Computed values

GGA-PBE run on W2ZrMoSe8, sheet finished: E_mix (reference: WMoSe4 and WZrSe4 sheets of the same type) = 35.51 meV per atom